Simulation summary

Formula & Symmetry & System & Method & Remark & Density of electronic states g(E) within roughly 0.2 eV on either side of the Fermi level [states/eV per atom] \\
\hline
orthorhombic PdRu$_5$Zr$_6$(001) slab & Immm, No. 71 & 13.8 Å film & HISS & - & 0.497 \\
Mg4RhAu2Ag & R-3m & - & GGA-PBEsol & - & 0.332 \\
orthorhombic Bi$_2$LaSb$_2$ & Cmcm, No. 63 & - & GGA-PBEsol & - & 0.505 \\
tetragonal CaLa$_5$Mg$_4$ & P4/mmm, No. 123 & - & r²SCAN & - & 1.048 \\
Hf2ZrNbN4 & P-6m2 & (11-20) surface, 4.6 Å film & HISS & - & 0.515 \\
hexagonal B$_4$ScV & P6/mmm, No. 191 & - & OFR2 & - & 0.203 \\
Ag$_3$Al$_2$Cu & - & (110) thin film, about 9 Å thick (on the ordered crystal's own axes), with Au for the outermost Ag & HISS & doubtful & 0.222 \\
Ca$_2$Ga$_6$Y & - & (10$\bar{1}$0) thin film, about 13 Å thick ({11-20} on the underlying hexagonal axes) & TASK & - & 0.389 \\
tetragonal ordered Y$_2$Si$_{0.5}$Ge$_{0.5}$S(100) slab & I$\bar{4}$m2, No. 119 & 8.5 Å film & optB88-vdW & - & 0.255 \\
AlAuScZn & - & (110) thin film, about 9 Å thick, with Li for the outermost Zn & rMS-RPBEl & - & 0.548 \\
Rh5Zn & P4/mmm & (101) surface, 13.1 Å film & EV93 & - & 1.446 \\
orthorhombic MgPtSc(001) slab & Pnma, No. 62 & 12.4 Å film & v2-sregTM & - & 0.641 \\